DFT results

HfZrTi2O8 [Imm2] by PET-OMat-S+D3(BJ) (machine-learned potential) → HfTiO₄–ZrTiO₄ mixing energy (I41md endmembers as reference) 0.446 meV per atom